Simulation summary

| compound | space group | case | method | remark | result |
|---|---|---|---|---|---|
| cubic diamond (C) | - | neutral interstitial C, 32-atom supercell, referenced to the pure elements | DFT (PBEsol) | doubtful: it includes the strain energy of another functional's geometry | E_form 11.19 eV |
| Ag2PdSn | Pmmn | (100) surface, 4.7 Å film | DFT (LDA) | - | vacuum work function 4.54 eV |
| ZnBi | Pbca | (010) surface, 4.1 Å film | DFT (PBE) | - | γ_surf 0.19 J/m^2 |
| intermetallic WMo(010) slab | #65 | t_film = 11.1 Å | DFT (r2SCAN) | - | average DOS within approximately ±0.2 eV of the Fermi level 0.669 states/eV per atom |
| L12 AgPt3(111) slab | - | t_film = 4.5 Å | RPBE | doubtful: it includes the strain energy of another functional's geometry | γ_surf 0.92 J/m^2 |
| NaO3I | #198 | - | DFT (r2SCAN) | doubtful | electron effective mass 1.88 m_e |
| tantalum niobium carbide TaNbC2 | #164 | substitutional Sb impurity at the Nb site, doped with 12.5% antimony | DFT (r2SCAN) | - | average DOS within approximately ±0.4 eV of the Fermi level 0.327 states/eV per atom |
| Ti4C3N | R-3m | S substituting for N, 1 in 4 | DFT (PBEsol) | - | average DOS within approximately ±0.4 eV of the Fermi level 0.231 states/eV per atom |
| tin lead sulfide SnPb2S3 | #139 | (110) face, t_film = 11.9 Å | DFT (PBE) | - | ionisation energy 4.35 eV |
| intermetallic Be3Mn(111) slab | #221 | t_film = 11.2 Å | DFT (PBEsol) | - | vacuum work function 5.28 eV |
| Pt2S2SeTe | P3m1 | sheet, 3 layers | PBE+D3(BJ) | - | cleavage energy 0.77 J/m^2 |
| indium gallium antimonide InGaSb2 | #156 | - | PET-OMat-S (machine-learned potential) | without LO-TO splitting | maximum zone-center phonon frequency (no LO-TO splitting) 189 cm⁻¹ |
| intermetallic MgSnBi2(11-20) slab | #160 | t_film = 4.8 Å | DFT (PBE) | - | E_vac − E_CBM 4.04 eV |
| CuRh3 | Pm-3m | - | DFT (PBEsol) | - | polycrystalline Poisson's ratio ν (Hill average) 0.314; vL (polycrystal) 5.823 km s⁻¹; polycrystalline shear wave velocity 3.031 km s⁻¹; elastic-constant Debye temperature TD 428.2 K |
| Mg2GeSiN4 | #7 | neutral antisite Ge on the N sublattice (site 2 of 4), 32-atom supercell, referenced to the pure elements | MACE-MPA-0 (machine-learned potential) | - | E_form 5.27 eV |
| HfZr3CN3 | #156 | substitutional O impurity at the N site (next to 1 C, 3 Hf, 1 N and 3 Zr), doped with 16.7% oxygen | WC | - | average DOS within approximately ±0.4 eV of the Fermi level 0.260 states/eV per atom |